Q: What does r2SCAN meta-GGA give for the Nb₈Pt (100) surface (space group I4/mmm, no. 139) (9.7 Å thin film)?
A: The density of states within about 0.2 eV of the Fermi level is 1.137 states/eV per atom.